First-principles data

When the (100) facet of intermetallic VMo4 (#12) (18.9 Å thick) is calculated with DFT (PBEsol), the work function is 4.22 eV. We ran r²SCAN0 on Nb on the Si site (site 1 of 2) in two-layer pseudowollastonite (monocalcium silicate) (on 1 of 6 sublattice sites) (remark: doubtful: differences from other cells or methods may come from unequal k-meshes, smearings or other settings) and found that its largest spin moment on one atom is 0.768 μB. When neutral Ag on the S site (site 4 of 4) in silver sulfide AgS2 (#9) (periodic cell with 36 atoms) is calculated with r2SCAN meta-GGA, the calculated widest gap near the Fermi level is 1.000 eV and the calculated gap between filled and empty levels is 0.000 eV. When Bi substituting for Ir (site 2 of 2) in TaIr (Pmma) (1 in 12) is calculated with r2SCAN meta-GGA, the density of states within about 0.4 eV of the Fermi level is 0.682 states/eV per atom. We ran DFT-LDA on a 2D sheet of tantalum chromium selenide Ta2CrSe6 (#12) (N = 2 layers) and found that its density of states within about 0.2 eV of the Fermi level is 0.372 states/eV per atom, its spin polarisation near the Fermi level is -37.68 % and its largest spin moment on one atom is 2.702 μB. When a neutral missing Ni atom in intermetallic NiGaSn (#216) (24-atom supercell, elemental reference states) is calculated with DFT-LDA (remark: doubtful: it includes the strain energy of another functional's geometry), the formation energy is 1.03 eV. We ran DFT-LDA on the (110) surface of Ta4Ru5Zn (P4/mmm) (8.9 Å film) and found that its work function is 4.62 eV. We ran BEEF-vdW on the (10-10) facet of 2H-copper aluminum dioxide (#194) (12.3 Å thick) and found that its electron affinity is 3.57 eV. We ran MACE-MPA-0 (machine-learned potential) on Fe on the Ir site (site 1 of 3) in lanthanum iridium rhodium germanide La2Ir4RhGe3 (#21) (on 1 of 12 sublattice sites) and found that its substitution energy is 1.10 eV. When the scandium aluminum nitride ScAlN2 (#6) is calculated with HSE06 hybrid DFT, the calculated widest gap near the Fermi level is 1.869 eV and the calculated gap between filled and empty levels is 1.869 eV. We ran r²SCAN+rVV10 on a neutral missing Hg atom (site 3 of 3) in Cd2Hg3S3Se2 (#44) (periodic cell with 30 atoms) and found that its calculated widest gap near the Fermi level is 0.528 eV and its calculated gap between filled and empty levels is 0.000 eV. We ran r2SCAN meta-GGA on Te on the Ta site in LiNbO3-type lithium metatantalate (x_Te = 25%) (remark: doubtful) and found that its lattice constant c is 13.90 Å. When a 2D sheet of CaBiBS4 (#12) (N = 2 layers) is calculated with HSE06+D3, the cleavage energy is 0.29 J/m². When Bi on the S site (next to 1 Sb) in a sheet of SbS2 (on 1 of 20 sublattice sites) is calculated with HSE06 hybrid DFT (remark: doubtful: the cells may differ in a second way, such as a distortion that only some of them made, so their differences needn't come from the stated change), the substitution energy is 1.49 eV. We ran r²SCAN+rVV10 on Mg on the Ti site (site 1 of 6) in titanium oxide Ti5O9 (#2) (on 1 of 10 sublattice sites) (remark: doubtful: it includes the strain energy of another functional's geometry) and found that its substitution energy is 0.10 eV. We ran HISS on the (101) surface of Y2Ti2O5S2 (I4/mmm) (7.4 Å film) and found that its electron affinity is 3.02 eV. We ran DFT-LDA on a neutral In vacancy in a sheet of InGeS3 (30-atom cell, from the pure elements) (remark: doubtful: it includes the strain energy of another functional's geometry) and found that its formation energy is 1.82 eV. We ran DFT (PBEsol) on the (100) surface of BaLa2O2 (I4/mmm) (8.3 Å film) and found that its work function is 2.38 eV. We ran r²SCAN+rVV10 on a 2D sheet of CoSI (#12) (layer count 1) and found that its mean distance to the nearest neighbour is 2.333 Å, its height between the outermost atoms is 3.098 Å, its lattice constant a is 3.486 Å and its lattice constant b is 6.163 Å. We ran DFT (PBEsol) on the (10-10) facet of intermetallic Nb2FeGa3 (#194) (8.7 Å thick) and found that its mean distance to the nearest neighbour is 2.559 Å, its distance between the film's outermost nuclei is 7.591 Å and its shortest distance between two atoms is 2.446 Å. We ran r2SCAN meta-GGA on Li on the In site (site 1 of 2) in super-Cmcm indium monoantimonide (on 1 of 12 sublattice sites) (remark: doubtful: it includes the strain energy of another functional's geometry) and found that its substitution energy is -0.36 eV. When a (100) slab of intermetallic SrMgAg5 (≈7 Å thick, Ag → Au substitution at the outermost Ag sites) is calculated with DFT (PBEsol) (remark: doubtful), the density of states within about 0.2 eV of the Fermi level is 0.392 states/eV per atom. When neutral F in an interstitial position in radium manganese oxide RaMn2O3 (#12) (36-atom supercell, elemental reference states) is calculated with r²SCAN+rVV10 (remark: doubtful: it includes the strain energy of another functional's geometry), the formation energy is -3.14 eV. We ran LDA (VWN) on the (010) facet of titanium cobalt nickel silicide TiCo2NiSi2 (#11) (7.3 Å thick) (remark: doubtful: it includes the strain energy of another functional's geometry) and found that its surface energy is 2.74 J/m². We ran r²SCAN+SOC on the (10-11) facet of lanthanum gold aluminum germanide La2AuAl6Ge4 (#166) (7.3 Å thick) (remark: doubtful: it includes the strain energy of another functional's geometry) and found that its surface energy is 1.07 J/m². We ran DD-PBE0 on Sr3Lu2O5Te (#123) and found that its calculated band gap is 3.34 eV. We ran r2SCAN meta-GGA on neutral Pt on the Mg site (next to 4 Mg and 8 Pt) in intermetallic Mg3Pt4Zn (#139) (periodic cell with 32 atoms) and found that its density of states within about 0.4 eV of the Fermi level is 0.258 states/eV per atom. We ran TM on Bi on the Ta site in tantalum tungsten vanadium sulfide Ta2WVS8 (#187) (on 1 of 6 sublattice sites) and found that its density of states within about 0.4 eV of the Fermi level is 0.379 states/eV per atom and its largest spin moment on one atom is 0.902 μB. When Ca substituting for Na in NaLiBa2H6 (P4/mmm) (1 in 4) is calculated with DFT-LDA (remark: doubtful), the net spin moment of the cell is 0.000 μB and the largest spin moment on one atom is 0.000 μB. We ran rVV10 on the niobium palladium telluride NbPdTe2 (#14) and found that its volume is 25.4 Å³ per atom. When intermetallic WTa2Ru5 (#42) is calculated with r2SCAN meta-GGA, the density of states within about 0.4 eV of the Fermi level is 0.821 states/eV per atom and the highest zone-centre vibration of the computed cell is 248.5 cm⁻¹. When the (010) surface of BaNiF4 (Cmc21) (14.4 Å film) is calculated with DFT (PBEsol), the surface energy is 0.30 J/m².